Simulation summary

PET-OMat-S (machine-learned potential) run on Sc3Ru2IrAl3 (P-62m), (10-10) surface, 11.7 Å film finished: E_surf = 1.53 J/m²
HSE06 hybrid DFT run on In3BiTe4 (I4/mmm), neutral Bi-on-In antisite (site 2 of 2), 32-atom cell finished: density of electronic states g(E) within roughly 0.4 eV on either side of the Fermi level = 0.401 states/eV per atom
r2SCAN meta-GGA run on trigonal AuAg₃In₂ (No. 156) finished: unit-cell parameter a = 3.049 Å, c = 29.38 Å
vdW-DF2 run on monoclinic CoAgCu (No. 12) (remark: doubtful: it includes the strain energy of another functional's geometry) finished: formation energy per atom = 0.28 eV/atom
HISS run on pyrite-type GeN₂ (001) surface, 11.7 Å slab finished: ionization energy = 5.85 eV
PET-MAD-S 1.6 (machine-learned potential) run on orthorhombic CsRbAuP (No. 40) finished: VRH shear modulus G = 7.50 GPa, E_VRH = 19.98 GPa, Hill-averaged Poisson ratio = 0.332, polycrystalline longitudinal sound velocity = 2.315 km s⁻¹, aggregate shear-wave velocity V_S = 1.161 km s⁻¹, θ_D from elastic constants = 120.5 K
r2SCAN meta-GGA run on Al2GeS (I-42d) finished: electron band mass = 0.32 m_0
BLYP run on Cs2KIrF6 (Fm-3m), (110) surface, 6.4 Å film finished: calculated smallest direct gap = 2.041 eV